Calculated properties

pristine RuAl(110), surface Ru atom (bonded to 6 Al and 4 Ru, and to 2 Br of the adsorbate; 0.3 Å above the adsorbate-free surface's top heavy atom) beside reacted SiBr4 (split into BrSi (on Ru), 2 × Br (on Al and Ru) and Br (on Ru)), adsorbate coverage of 1.00 per nm² | r2SCAN ΔSCF on r2SCAN+rVV10 geometries (remark: its lab check passed, but had no case like this; other products may be lower) | ΔE<sub>B</sub>(Ru 3d5/2) relative to the substrate line 0.26 eV | Ru 3d5/2 XPS shift due to initial-state effects, measured from the substrate's own peak 0.43 eV | final-state (screening) contribution to the Ru 3d5/2 binding energy shift from the substrate line -0.17 eV